First-principles data

compound & space group & case & theory & remark & result & experiment \\
\hline
Ni$_{7}$Co & I4/mmm, No. 139 & - & vdW-DF2 & - & magnetic moment 0.7 μB per atom & - \\
FeNa$_{2}$GeS$_{4}$ & C2, No. 5 & moments aligned ↑↑↓ & r²SCAN & - & magnetic moment 0.2 μB per atom & - \\
RuSrAs & P4/nmm, No. 129 & - & HSE06+D3(BJ) & - & formation energy -0.8 eV per atom & - \\
Cr$_{3}$HfC$_{2}$N$_{2}$ & C2/m, No. 12 & - & PET-OMat-S (machine-learned potential) & - & shear modulus (Hill average) 127.9 GPa; Young's modulus (Hill average) 319.4 GPa; Poisson's ratio (Hill average) 0.249; longitudinal speed of sound in a polycrystal 6.738 km/s; transverse speed of sound in a polycrystal 3.897 km/s; elastic Debye temperature 607.5 K & - \\
CuCa & Pm-3m, No. 221 & in the CaZn lattice & LDA (VWN) & - & density of states within about 0.2 eV of the Fermi level 0.825 states/eV per atom; mean Fermi velocity 5.598 10⁵ m/s & - \\
Bi$_{3}$Rh$_{4}$Ti$_{4}$As & P-43m, No. 215 & - & r²SCAN & - & hole mass (harmonic mean over directions) 0.556 m_e; median energy of the optical transitions 2.793 eV & - \\
CaBSbO5 & P3121 & - & r²SCAN & - & density 4.149 g/cm³; mean distance to the nearest neighbour 1.731 Å; lattice constant a 7.001 Å; lattice constant c 7.147 Å; mean distance from the Sb site to its 4 nearest neighbours 1.878 Å & - \\
C$_{22}$H$_{8}$S$_{6}$ & P-1, No. 2 & at 0.5 GPa & rVV10 & doubtful: the cell isn't fully relaxed & hole mass (harmonic mean over directions) 3.905 m_e & - \\
PtCo$_{2}$Fe$_{5}$ & R3m, No. 160 & +4.5% (0001) biaxial strain, out-of-plane dimension fixed & r²SCAN & - & magnetic moment 2.4 μB per atom & - \\
MnGa2Al6 & P-6 & - & SCAN & - & density of states within about 0.4 eV of the Fermi level 0.345 states/eV per atom & - \\
CaAt$_{2}$ & P-3m1, No. 164 & (0001)-plane biaxial strain: +2% & CAM-B3LYP & - & calculated band gap 6.4 eV & - \\
CaCuO2 & P21/m & at 4 GPa & r2SCAN+D3(BJ) & - & calculated band gap 0.0 eV & CaCuO2 (P4/mmm) at ambient pressure: band gap 1.5 eV \\
Pd$_{8}$Hf & I4/mmm, No. 139 & - & r2SCAN+rVV10 & - & density of states within about 0.2 eV of the Fermi level 0.861 states/eV per atom & - \\
SnZnPb$_{2}$Te$_{4}$ & R3m, No. 160 & - & HSE & - & calculated band gap 0.0 eV & - \\
Sc3RhCo2 & I4/mmm & I4/mmm order with 67% unlike pairs & PET-OMat-S (machine-learned potential) & - & volume 16 Å³ per atom & - \\
Al5Sb3As2 & C2 & - & r2SCAN+D3(BJ) & doubtful: it includes the strain energy of another functional's geometry & formation energy -0.4 eV per atom & - \\